formula, case, functional, remark, Fermi level above the amorphous InGaZnO₄ VBM at which charge states +4 and +3 have equal formation energy [eV]
an O vacancy with added S near the interface of amorphous SiO2 on amorphous InGaZnO4, 6.4 Å into the amorphous InGaZnO4 from interface 1, HISS, one site in one model; one charge is only metastable; the glass itself may hold the carrier; includes a wider rearrangement of the stack; an unsure charge correction; the same calculation in HSE06 missed its lab check, 3.89